Calculated properties

Crystal	Symmetry	System	Method	Remark	Result	lab value
TiSSe	P3m1, #156	two-dimensional crystal, 3-layer stack	MS2	-	work function 5.48 eV	-
(010) Mo2GeSi3 surface	Amm2, #38	t_film = 9.1 Å	GGA-PBE	-	work function 4.19 eV	-
hexagonal zinc monosulfide	-	-	r²SCAN	-	lattice constant a 3.807 Å; lattice constant c 6.247 Å	a = 3.84, c = 6.28 Å (wurtzite)
CaZnC2O6	R-3	B substituting for C, 1 in 8	MACE-MPA-0 (machine-learned potential)	-	substitution energy -1.36 eV	-
(100) CoCu2 surface	C2/m, #12	t_film = 18.4 Å	r²SCAN	doubtful: it includes the strain energy of another functional's geometry	surface energy 1.97 J/m²	-
(110) zinc-blende SiGe surface	-	3.9 Å film with H-terminated surfaces	LDA	-	ionization potential 5.00 eV	-
theta-Al2Cu	I4/mcm	-	GGA-PBEsol	-	density of states within about 0.2 eV of the Fermi level 0.349 states/eV per atom	-
In3Al4P4As3	Cm	Se substituting for As (site 3 of 3), 1 in 9	LDA	-	theoretical widest gap near the Fermi level 0.388 eV; theoretical gap between filled and empty levels 0.000 eV	-